Simulation summary

## perovskite BaZrO3 with 1 Mg and 2 Nb both substituting for Zr per 8 formula units, lowest-energy configuration found, relaxed to zero stress, space group P4/m
r2SCAN+rVV10 results
remark: not checked against measurements; its symmetry isn't settled
O contribution to the valence band maximum: 0.98
normalized projection of the CBM onto Nb atoms: 0.51
normalized projection of the CBM onto Zr atoms: 0.37
normalized projection of the CBM onto O atoms: 0.09

## diffusion of the pair of substitutional S and a vacancy on Ru sites along the coincidence interface of RuAl(110) with Ti(0001), matched at 10:18 surface cells, rotated by 5.3°, Ti strained by -2.2% and -4.2%
DFT-PBEsol results
remark: the same calculation in r2SCAN missed its lab check; an idealized interface; metastable, as the host can rebuild around the defect; the defect's lowest form includes an antisite, and might come apart
E_segr vs the same defect in bulk RuAl (<0 = bound): -1.08 eV

## pre-reaction complex of the gas-phase oxidative addition Rh(CH2CHCH2)(CO) + HBr → RhH(CH2CHCH2)Br(CO), singlet state
r2SCAN-D4//ωB97X-D3(BJ) results
remark: not checked against measurements
ΔH_298 with respect to the isolated reactants: -70.3 kJ/mol

## hydroxylated α-Al2O3(0001), with 15.3 bridging OH per nm², reaction O-AlMe(OiPr)* + O3 → O-AlMe(OCMe2-OOOH)* (oxidant's insertion; following O-H* + AlMe2(OiPr) → O-AlMe(OiPr)* + CH4; the grafted Al is bonded to one O and one OH of the surface), 1.37 nm² cell
ωB97M-V//r2SCAN+rVV10 results
remark: not checked against measurements; a barrierless path may exist; a higher saddle may lie on the way; a lower path may exist; a spin crossing wasn't calculated; an electron probably moves on adsorption; its electronic state is in doubt; one determinant describes ozone poorly; the surface has already gained unpaired spins
activation energy from the adsorbed state: 1.29 eV

## interstitial H in amorphous SnO2, 156-atom sample no. 4, Fermi level at the conduction band minimum, against ½H2
DFT-HSE06 results
remark: a learned potential made the glass; the activation energy is too high, to judge by measurements on In-Ga-Zn oxides
sum of the lowest formation energy and the long-range migration barrier, charge +1: -0.79 eV

## CFCCHC(CF2)O* → CF2CCHCCF* + O*, Al/Cu-terminated θ-CuAl2(101)
optB88-vdW//rev-vdW-DF2 results
remark: the same calculation in rev-vdW-DF2 missed its lab check; the surface itself rearranges
activation barrier relative to the adsorbed reactant: 0.58 eV

## O vacancy with 2 of its neighboring O swapped for 2 N, near the a-HfO2/a-In2O3 interface, distance from interface 1 into the amorphous In2O3: 2.4 Å
DFT-r2SCAN results
remark: one site in one model; a lower structure may be missing; the defect moves or rebonds away from this site; an unsure charge correction; not checked against measurements
passivation reaction energy (negative if exothermic) exchanging atoms with N2 molecules and O2 molecules, Fermi level at mid-gap of amorphous In2O3: 5.78 eV

## (0001)-oriented β-Si3N4 capped with Cl and NH at respective areal densities of 6.0 and 6.0 per nm², etch step (*N)2(*NH)SiCl + HF(g) → (*N)2SiClF + *NH2 (HF breaking the Si-N back bond (to *NH)), cell area 1.50 nm²
HSE06-D3(BJ)//r2SCAN+rVV10 with a ωB97M-V cluster correction results
remark: not checked against measurements
initial-state adsorption energy Ead (negative for binding): -0.14 eV